Crystal  System  Theory  Remark  ¹¹⁵In NMR quadrupolar coupling parameter C_Q [MHz]  EFG tensor asymmetry
low-density a-InGaZnO4 (ρ = 5.53 g/cm³)  In atom (neighbours O at 2.02, 2.07, 2.12, 2.13 and 2.64 Å; nearest metal Zn at 3.03 Å; 2.85 Å from the defect) at interstitial H (charge +1; as a hydroxyl; nearest metals Ga at 2.3 Å, Ga at 2.3 Å, Zn at 2.5 Å, In at 2.9 Å and In at 3.0 Å)  LAK on r²SCAN geometries  such values missed their lab check, which had only other elements; a learned potential made the glass; includes a lasting rearrangement of the glass  -302  0.25